First-principles data

Calculations on Mo$_2$GaAgO$_8$ (P$\bar{3}$m1) with DFT-r2SCAN yield an energy of formation of -1.83 eV per atom.
Calculations on UMg$_3$Y$_2$N$_6$ (C2/m) with DFT-r2SCAN yield a calculated least direct gap with spin-orbit coupling of 1.32 eV.
Calculations on C$_6$H$_6$CuN$_2$O$_4$ (C2/c) with r2SCAN+rVV10 yield a field gradient Vzz (Cu) of -14.5 ×10²¹ V/m², a field gradient's asymmetry (Cu) of 0.15, a quadrupole coupling size (Cu) of 77.3 MHz, a highest NQR line (Cu) of 38.8 MHz, a field gradient Vzz (N) of -7.13 ×10²¹ V/m² and a field gradient's asymmetry (N) of 0.47.
With r2SCAN shifted to the HSE06 gap, we obtain for BaLaAgO3 (P21/m) an onset of direct absorption at 1 per μm of 4.17 eV, a calculated onset above band gap of 0.09 eV, an onset of direct absorption at 10 per μm of 4.34 eV, a direct absorption at 589 nm of 0.00 per μm and an efficiency of an ideal solar cell 0.5 μm thick by direct absorption of 0.0 %.